First-principles data

formula  symmetry  system  method  remark  surface formation energy [J m⁻²]
orthorhombic La2MgGeO6  Fdd2  (100) slab  r2SCAN meta-GGA  -  1.34
hexagonal ScCrS3  P6322  (11-20) slab  r2SCAN meta-GGA  -  0.83
tulameenite (FePt2Cu)  -  (212) slab  r2SCAN meta-GGA  -  2.01
trigonal FrK2As  P-3m1  (0001) slab  r2SCAN meta-GGA  -  0.07
monoclinic Sr4Y4Mn2Fe3Zr3O24  P21/c  (101) slab  r2SCAN meta-GGA  -  1.32
monoclinic SrCO3  C2/c  (111) slab  r2SCAN meta-GGA  -  0.07
monoclinic Mg2NbN3  Cc  (010) slab  r2SCAN meta-GGA  -  2.50
Ti3Mn3N  Fd-3m  (331) surface  r2SCAN meta-GGA  -  2.27
monoclinic Li2Mn2GaTe5  C2  (10-1) slab  r2SCAN meta-GGA  -  0.30
rock-salt CdTe  Fm-3m  (221) surface  r2SCAN+rVV10  perhaps lowered by a distortion  0.49
rhombohedral Ti2(CN2)3  R-3c  (02-21) slab  r2SCAN meta-GGA  -  0.57
orthorhombic Ti3BC2  Cmcm  (101) slab  r2SCAN meta-GGA  -  2.06
S  R-3  (10-10) surface  r2SCAN+rVV10  -  0.20
triclinic Rb2Pt3TiI6Cl6  P-1  (001) slab  r2SCAN meta-GGA  -  0.03
tetragonal NbTc2  I4/mmm  (101) slab  r2SCAN meta-GGA  -  2.86
TiVGa  P63/mmc  (0001) surface  DFT (PBEsol)  -  2.36
monoclinic Pd8AuAl2  C2/m  (51-1) slab  r2SCAN meta-GGA  -  1.42
tetragonal ScNi4Si2  P42/mnm  (100) slab, NM calculation  r2SCAN meta-GGA  -  2.18
hexagonal YAlCO  P63mc  (21-30) slab  r2SCAN meta-GGA  -  1.62
tetragonal Th3OsH4O4  P4/mmm  (101) slab  r2SCAN+rVV10  -  1.02
tetragonal TlNi2Te2  I4/mmm  (101) slab  r2SCAN meta-GGA  -  0.21
monoclinic Cd6BeNiCr16S32  Cm  (010) slab  r2SCAN meta-GGA  may be polar  0.94
trigonal La2Tc3O9  P-3c1  (01-11) slab  r2SCAN meta-GGA  -  1.36
orthorhombic LaYMn2As2Te2  Pmm2  (103) slab  r2SCAN+rVV10  may be polar  1.06
orthorhombic Cu2AuSn  Pmmn  (201) slab  DFT (PBEsol)  -  0.84
TlBiSe2  R-3m  (10-17) surface  r2SCAN+rVV10  -  0.39
tetragonal Sr2MgMn2P2O2  I-4m2  (107) slab  r2SCAN meta-GGA  -  0.96
monoclinic K5Ag6TbCu2F32  P2  (10-1) slab  r2SCAN meta-GGA  -  0.29
tetragonal Be2SiSe4  I-4  (001) slab  r2SCAN+rVV10  may be polar  1.27
cubic Mg3Co2  P4132  (110) slab  r2SCAN meta-GGA  -  1.14
tetragonal TlGaAs2  I-42d  (110) slab  r2SCAN+rVV10  -  0.64
trigonal NiSi5  P-3m1  (11-25) slab, NM calculation  r2SCAN meta-GGA  -  1.53